When MgHf (Pmmn) is calculated with r2SCAN meta-GGA, the colour CIELAB (L*) is 82, the colour CIELAB (a*) is -2, the colour CIELAB (b*) is 2 and the colour CIELAB (C*) is 2.